Computed values

formula; system; method; remark; result
Si(100)-(2×1):H with one H on each dimer atom; "etch step (*Ge)(*Si)(*SiH)SiF + HF(g) → (*Ge)(*SiH)SiF2 + *SiH (HF breaking the Si-Si back bond; Ge in place of one of the site's Si neighbours), lateral cell area of 1.18 nm²"; HSE06-D3(BJ)//r2SCAN+rVV10; not checked against measurements; "adsorption energy of the unreacted molecule (negative = exothermic) -0.32 eV; reaction energy from the separated reactants to the product -0.67 eV"
α-cristobalite SiO2(101) with 4.9 single silanols per nm²; "reaction O-AlMe(OiPr)* + H → O-AlMe* + iPrOH (ligand's removal by a hydrogen atom; following O-H* + AlMe2(OiPr) → O-AlMe(OiPr)* + CH4; the grafted Al is bonded to one O and one OH of the surface), 1.63 nm² cell"; r2SCAN+rVV10; not checked against measurements; "precursor-state adsorption energy before reaction (negative = bound) -0.09 eV; reaction energy from separated reactants to separated products 0.99 eV; reaction energy to the adsorbed product state, referenced to the separated reactants, before desorption 0.31 eV; energy cost of desorbing the gaseous product from the surface 0.68 eV"
clean Ge(001)-2×1; "reaction AsH3(g) → AsH2* + H* (dissociative adsorption; AsH2 goes to the Si atom and H to the Ge atom) at the two atoms of one dimer (bare Ge and bare Si), 2.56 nm² cell"; HSE06-D3(BJ)//r2SCAN+rVV10; not checked against measurements; "precursor-state adsorption energy before reaction (negative = bound) -1.10 eV; reaction energy relative to the separated reactants -2.08 eV"